First-principles data

Q: What does PBEsol ΔSCF on r2SCAN+rVV10 geometries give for a C atom (in a molecule with no bond to the surface; bonded to 2 H and 2 C; one of 2 alike) of intact adsorbed BuNH2 on α-cristobalite SiO2(101) with 4.9 single silanols per nm² (coverage 0.61 per nm²) (remark: not checked against measurements)?
A: The core-level C 1s binding-energy shift (relative to C bonded to 2 H and 2 C in gaseous BuNH2, 1.52 and 1.52 Å from its heavy neighbours) is -0.40 eV.

Task: estimate the PBEsol ΔSCF on r2SCAN+rVV10 geometries result for a C atom (in C2H6N; bonded to 3 H and N; one of 2 alike) of reacted Sn(NMe2)4 (split into C6H18N3Sn (on Ru) and C2H6N (on Ru)) on bare (0001)-oriented ruthenium surface (0.99 nm⁻² coverage) (remark: not checked against measurements; other products may be lower).
Answer: core-level C 1s binding-energy shift (relative to C bonded to 3 H and N in gaseous Sn(NMe2)4, after adding the adsorbate-free surface's work function) -0.63 eV

Task: estimate the PBEsol ΔSCF on r2SCAN+rVV10 geometries result for a C atom (bonded to 2 H and O, and to Ir of the surface) of intact adsorbed HCHO on bare (111)-oriented iridium surface (0.98 nm⁻² coverage) (remark: not checked against measurements; at best metastable, as a reacted form is lower).
Answer: core-level C 1s binding-energy shift (relative to C bonded to 2 H and O in gaseous HCHO, after adding the adsorbate-free surface's work function) -4.49 eV

Task: estimate the RPBE ΔSCF on r2SCAN+rVV10 geometries result for a C atom (in C2H6Al; bonded to 3 H and Al) of reacted AlHMe2 (split into C2H6Al (on Ru) and H (on Ru)) on bare RuAl (110) substrate (1.00 nm⁻² coverage) (remark: not checked against measurements; other products may be lower).
Answer: core-level C 1s binding-energy shift (relative to C bonded to 3 H and Al in gaseous AlHMe2, after adding the adsorbate-free surface's work function) -1.53 eV

Q: What does HSE06 ΔSCF on r2SCAN+rVV10 geometries give for a C atom (bonded to F and 2 C, and to Si of the surface; one of 2 alike) of intact adsorbed hexafluorobutadiene on clean Si(100)-p(2×2) surface with asymmetric dimers (0.85 nm⁻² coverage) (remark: not checked against measurements)?
A: The core-level C 1s binding-energy shift (relative to C bonded to 2 C and F in gaseous C4F6) is -3.08 eV.

Q: What does HSE06 ΔSCF on r2SCAN geometries give for C on the Al site paired with Si on the Al site (C$_{\mathrm{Al}}$–Si$_{\mathrm{Al}}$) in α-alumina (charge +2, atom: C with 3 O at 1.30 Å, part of the defect) (remark: such values missed their lab check)?
A: The core-level C 1s binding-energy shift (relative to C on Al's site at charge +1) is 0.33 eV.

Task: estimate the HSE06 ΔSCF on r2SCAN+rVV10 geometries result for a C atom (bonded to O and 2 C) of intact adsorbed acetylacetone (enol) on bare monoclinic HfO2(-111) (coverage 0.76 per nm²) (remark: not checked against measurements; at best metastable, as a reacted form is lower).
Answer: core-level C 1s binding-energy shift (relative to C bonded to O and 2 C in gaseous Hacac, 1.31, 1.38 and 1.49 Å from its heavy neighbours) -0.98 eV

Task: estimate the r2SCAN ΔSCF on r2SCAN+rVV10 geometries result for a C atom (in CH3; bonded to 3 H, and to Si of the surface) of reacted AlMe2Cl (split into CH3AlCl (on Ni and Si) and CH3 (on Si)) on clean NiSi(010) (Pnma setting, b the shortest axis) (0.89 nm⁻² coverage) (remark: not checked against measurements; the thin slab distorts; the surface is metastable, as it has a lower form; other products may be lower).
Answer: core-level C 1s binding-energy shift (relative to C bonded to 3 H and Al in gaseous AlMe2Cl, after adding the adsorbate-free surface's work function) -1.67 eV, initial-state part of the C 1s shift (relative to C bonded to 3 H and Al in gaseous AlMe2Cl, after adding the adsorbate-free surface's work function) 0.74 eV and final-state (screening) part of the C 1s shift (relative to C bonded to 3 H and Al in gaseous AlMe2Cl, after adding the adsorbate-free surface's work function) -2.41 eV

Q: What does r2SCAN ΔSCF on HSE06 geometries give for a C atom (bonded to 1 C at 1.57 Å and 3 Si at 1.92 to 1.95 Å; 1.6 Å from the defect's centre; 1.3 Å into the 4H-SiC from the interface at the Si face (0001) of 4H-SiC) at a C dangling bond (backed by three C, a C on a Si site of the top layer) (charge 0; spin moment 1 μB; 1.1 Å into the 4H-SiC from the interface at the Si face (0001) of 4H-SiC) in a stack of SiO2 on the polar faces of 4H-SiC (model 4) (remark: atoms' shifts narrowly missed their lab check; one small model of the interface; the mean of any spin-split line)?
A: The core-level C 1s binding-energy shift (relative to the mean line inside the 4H-SiC without the defect) is 0.86 eV.

Task: estimate the HSE06 ΔSCF on r2SCAN+rVV10 geometries result for a C atom (bonded to 3 F and C; C-F 1.33 to 1.39 Å, C-C 1.51 Å) of intact adsorbed hexafluoroacetylacetone (enol) on clean surface of InGaZnO$_{4}$ in the amorphous phase (0.86 nm⁻² coverage) (remark: not checked against measurements; one small patch, and a learned potential made the glass; at best metastable, as a reacted form is lower; a bond of the surface opens).
Answer: core-level C 1s binding-energy shift (relative to C bonded to 3 F and C in gaseous Hhfac, 1.32, 1.34, 1.35 and 1.54 Å from its heavy neighbours) -0.51 eV

Task: estimate the r2SCAN ΔSCF on r2SCAN+rVV10 geometries result for a C atom (bonded to 2 H, O and C) of intact adsorbed EtOH on bare TiN (100) substrate (0.86 nm⁻² coverage) (remark: not checked against measurements; the hole is probably overscreened in this small cell).
Answer: core-level C 1s binding-energy shift (relative to C bonded to 2 H, O and C in gaseous EtOH, after adding the adsorbate-free surface's work function) -1.67 eV and final-state (screening) part of the C 1s shift (relative to C bonded to 2 H, O and C in gaseous EtOH, after adding the adsorbate-free surface's work function) -2.30 eV

Q: What does PBEsol ΔSCF on r2SCAN+rVV10 geometries give for a C atom (bonded to H, 2 C and Hf; C-C 1.42 to 1.47 Å, C-Hf 2.47 Å) of intact adsorbed HfCp2Me2 on bare (110)-oriented molybdenum surface (0.89 nm⁻² coverage) (remark: not checked against measurements; partly dissociated, with a bond stretched by over 18%; at best metastable, as a reacted form is lower)?
A: The core-level C 1s binding-energy shift (relative to C bonded to H, 2 C and Hf in gaseous HfCp2Me2, after adding the adsorbate-free surface's work function) is -1.30 eV.

Task: estimate the r2SCAN ΔSCF on r2SCAN+rVV10 geometries result for a C atom (in C13H17HfO; bonded to 3 H and O) of the adsorbed product of the step N-H* + Hf(MeCp)2Me(OMe) → N-Hf(MeCp)2(OMe)* + CH4 on (0001)-oriented β-Si$_{3}$N$_{4}$ with surface concentrations of 6.0 × 10¹⁴ NH$_{2}$/cm² and 6.0 × 10¹⁴ NH/cm² (0.67 nm⁻² coverage) (remark: not checked against measurements; the product may have lower forms).
Answer: core-level C 1s binding-energy shift (relative to C bonded to 3 H and O in gaseous Hf(MeCp)2Me(OMe)) -0.89 eV, initial-state part of the C 1s shift (relative to C bonded to 3 H and O in gaseous Hf(MeCp)2Me(OMe)) 0.00 eV and final-state (screening) part of the C 1s shift (relative to C bonded to 3 H and O in gaseous Hf(MeCp)2Me(OMe)) -0.89 eV

Q: What does RPBE ΔSCF on r2SCAN+rVV10 geometries give for a C atom (bonded to H and 2 C, and to Si of the surface; one of 2 alike) of intact adsorbed CpH on pristine CoSi$_{2}$(111) terminated by a complete Si–Co–Si triple layer (0.91 nm⁻² coverage) (remark: not checked against measurements)?
A: The core-level C 1s binding-energy shift (relative to C bonded to H and 2 C in gaseous CpH, 1.35 and 1.49 Å from its heavy neighbours, after adding the adsorbate-free surface's work function) is -1.09 eV.

Task: estimate the r2SCAN ΔSCF on r2SCAN+rVV10 geometries result for a C atom (bonded to 3 H and Si; one of 3 alike) of intact adsorbed SiMe3(NMe2) on bare Cu(111) (coverage 1.14 per nm²) (remark: not checked against measurements; the hole is probably overscreened in this small cell).
Answer: core-level C 1s binding-energy shift (relative to C bonded to 3 H and Si in gaseous SiMe3(NMe2), after adding the adsorbate-free surface's work function) -0.70 eV and final-state (screening) part of the C 1s shift (relative to C bonded to 3 H and Si in gaseous SiMe3(NMe2), after adding the adsorbate-free surface's work function) -2.05 eV